DFT results

Within GGA-PBEsol, Sr2HfSnS6 (space group #164) is found to have a hole mass (harmonic mean over directions) of 0.591 m_e.
NaInO2 (space group #166) was studied in GGA-PBE, where its density equals 4.455 g/cm³, its mean distance to the nearest neighbour equals 2.156 Å, its lattice constant a equals 3.356 Å, its lattice constant c equals 19.47 Å and its mean distance from the Na site to its 2 nearest neighbours equals 2.130 Å.
Within GGA-PBE, a nanosheet of Hf2Zr3S10 (+2.4% biaxial strain in its plane) is found to have an electron affinity of 5.14 eV.
Within PET-OMat-S (machine-learned potential), CdO (space group #225) (+0.8% uniaxial strain along [110]) is found to have a lowest optical phonon at the zone centre (negative if imaginary) of 223.4 cm⁻¹.
8H-SiC was studied in HSE06@PBE, where its calculated band gap equals 2.71 eV. Experiment gives it a band gap of 2.86 eV (8H, indirect, exciton gap).
Within PET-OMAD-S (machine-learned potential), Ca2AlSb (space group #38) is found to have a volume of 27.7 Å³/atom.
Within GGA-PBEsol, Au (space group #225) is found to have a bulk modulus of 175 GPa. Experimentally, it has a bulk modulus of 173.2 GPa (298 K, isothermal).
TiVO4 (space group #14) (-1.5% biaxial strain in the (001) plane) was studied in PET-OMat-S (machine-learned potential), where its volume equals 10.3 Å³/atom.